Computed values

formula & symmetry & method & remark & result \\
\hline
ScZr2TaC4 & P2/m, #10 & r²SCAN & - & ε″ (interband, 0.5 eV) 31; ε″ (interband, 0.75 eV) 28; ε″ (interband, 1 eV) 24; ε″ (interband, 1.25 eV) 21; ε″ (interband, 1.5 eV) 18; ε″ (interband, 2 eV) 15 \\
Y2Cu3Sn6 & I4mm, #107 & r²SCAN & - & abs. cross section per particle volume (small sphere in water, 400–700 nm) 14 μm²/μm³; abs. cross section per particle volume (small sphere in water, 700–1350 nm) 4.6 μm²/μm³ \\
LaGe2 & Cmmm, #65 & r²SCAN & - & DOS at EF 0.53 per eV per atom \\
La2In3Sn3 & Pmmm & r²SCAN & - & R(450 nm) 64 %; R(550 nm) 70 %; R(633 nm) 73 %; R(650 nm) 73 % \\
Ba2RhTaO6 & P6_3/mmc, #194 & r2SCAN shifted to the HSE06 gap & - & index of refraction at 589 nm for light polarized perpendicular to the c-axis 2.26; index of refraction for c-polarized light (589 nm) 2.32 \\
ThHBr2 & R3m, #160 & r2SCAN+rVV10 & - & formation enthalpy -1.39 eV/atom \\
Ca2Cu3Ga2 & C2/m & r²SCAN & - & ρλ along the worst axis 37.0 ×10⁻¹⁶ Ω m² \\
YNbAsO & P4/nmm, #129 & r²SCAN & - & yttrium 4d occupation number per atom 1.4; centroid of the occupied Y 4d PDOS (EF = 0) -4.12 eV; niobium 4d occupation number per atom 4.3; centroid of the occupied Nb 4d PDOS (EF = 0) -1.95 eV; arsenic 4s occupation number per atom 1.6; centroid of the occupied As 4s PDOS (EF = 0) -10.94 eV \\
Ca3Ni7Pd2 & R-3m, #166 & r²SCAN & - & average Bader volume of Ca 12.5 Å^3; average Bader volume of Ni 15.3 Å^3; average Bader volume of Pd 17.9 Å^3 \\
AgCoS2 & R-3m, #166 & r²SCAN & - & principal component of the electric field gradient at the sulfur site 3.16 ×10²¹ V/m²; electric field gradient asymmetry η at the sulfur nucleus 0.00; S quadrupolar coupling constant CQ (absolute value) 5.30 MHz; highest zero-field quadrupole resonance frequency of the S nuclei 2.65 MHz \\
Sc8GeAs3Te4 & R-3m, #166 & r²SCAN & - & second-order elastic constant C11 143 GPa; second-order elastic constant C12 39.0 GPa; second-order elastic constant C13 49.6 GPa; second-order elastic constant C33 130 GPa; second-order elastic constant C44 60.5 GPa; second-order elastic constant C14 -15.7 GPa \\
ScCoRu & Imma, #74 & r²SCAN & - & ρλ along the worst axis 24.3 ×10⁻¹⁶ Ω m² \\
ZrPt5 & Cmmm, #65 & r²SCAN & - & mean Bader effective charge QB of Zr 1.97 e; mean Bader effective charge QB of Pt -0.39 e \\
Ta2Ni9Sn & P4/mmm, #123 & r²SCAN & - & shear modulus 86.7 GPa; elastic modulus 229 GPa; Poisson's ratio (μ) 0.32; density 11.4 g cm⁻³; hydrostatic bulk modulus 213 GPa; A^U 0.37 \\
Y8C3NSe4 & R-3m & r²SCAN & - & Y-4d N(EF) per eV per Y atom 0.26; C-2p N(EF) per eV per C atom 0.046; N-2p N(EF) per eV per N atom 0.023; Se-4p N(EF) per eV per Se atom 0.034 \\
Ti2NiRuSb2 & I-42d & r2SCAN shifted to the HSE06 gap & - & refractive index n (λ → ∞) 4.32; ε_inf 18.6; n(589 nm) 5.72; long-wavelength refractive-index anisotropy 0.024; birefringence value (Δn) at λ = 589 nm 0.169; E_onset (direct absorption, α = 1/μm) 1.24 eV \\
Ti5Ga3O & P6_3/mcm, #193 & r²SCAN & - & theoretical E_gap 0.00 eV \\
NaUPd6 & P4/mmm, #123 & r²SCAN & - & uranium 6d occupation number per atom 2.8; centroid of the occupied U 6d PDOS (EF = 0) -3.44 eV; uranium 5f occupation number per atom 2.8; centroid of the occupied U 5f PDOS (EF = 0) -1.21 eV; palladium 4d occupation number per atom 9.3; centroid of the occupied Pd 4d PDOS (EF = 0) -2.66 eV \\
Rb3PaSe8 & I-42m, #121 & r2SCAN+rVV10 shifted to the HSE06 gap & - & index of refraction at 589 nm for light polarized perpendicular to the c-axis 2.52; index of refraction for c-polarized light (589 nm) 2.92 \\
Pr2O2Te & I4/mmm, #139 & r²SCAN & 4f levels left out & bandgap pressure coefficient αP 28.4 meV/GPa; theoretical volume deformation potential of the band gap aV -2.13 eV; hydrostatic bulk modulus 75.0 GPa \\
Ba5Si2N6 & P2_12_12_1, #19 & HSE & - & theoretical E_gap 2.47 eV \\
La2NiRh4Sn3 & P-4m2, #115 & r²SCAN & - & average Bader volume of La 22.1 Å^3; average Bader volume of Ni 15.2 Å^3; average Bader volume of Rh 21.8 Å^3; average Bader volume of Sn 20.3 Å^3 \\
SrNp2F11 & Ibam, #72 & r2SCAN+U & - & mean Bader effective charge QB of Sr 1.77 e; mean Bader effective charge QB of Np 2.99 e; mean Bader effective charge QB of F -0.71 e \\
Pd6AgZn & C2/m & r²SCAN & - & shear modulus 46.9 GPa; elastic modulus 129 GPa; Poisson's ratio (μ) 0.37; density 11.2 g cm⁻³; hydrostatic bulk modulus 165 GPa; A^U 1.3 \\
Y4GeSb2Se & P2/m, #10 & r2SCAN+rVV10 & - & reflectance dip wavelength 440 nm; minimum reflectance of the dip 34 % \\
Ca12PdZn6 & Im-3 & r²SCAN & - & ε″ (interband, 0.5 eV) 104; ε″ (interband, 0.75 eV) 52; ε″ (interband, 1 eV) 28; ε″ (interband, 1.25 eV) 19; ε″ (interband, 1.5 eV) 17; ε″ (interband, 2 eV) 7.4 \\
Sr2Mg3Zn6 & Cmmm, #65 & r²SCAN & - & unscreened Drude ħω_p 5.24 eV; smallest eigenvalue of the unscreened plasma frequency tensor 4.70 eV; first (lowest) plasmon energy 10.80 eV; Q_LSP (−ε′/ε″) at 633 nm 1.5; solar absorptance of an opaque sample 24 %; light transmittance τv of a 10 nm layer 36 % \\
Ag5InCl12 & P-1, #2 & r2SCAN+rVV10 & - & atomic volume 24.1 Å^3/atom \\
Tl2NiF4 & I4/mmm, #139 & HSE & - & theoretical E_gap 4.50 eV \\
C26H32N2 & P-1, #2 & r2SCAN+rVV10 & - & effective mass of electrons 2.50 m₀ \\
NaCr3Se3 & P6_3/m, #176 & HSE & - & theoretical minimum direct band gap 1.54 eV \\
ZnPtF6 & P-31c, #163 & r²SCAN & - & zinc 3d occupation number per atom 9.9; occupied Zn 3d band center relative to the valence band maximum -3.77 eV; platinum 5d occupation number per atom 7.4; occupied Pt 5d band center relative to the valence band maximum -3.10 eV; fluorine 2p occupation number per atom 5.6; occupied F 2p band center relative to the valence band maximum -3.59 eV \\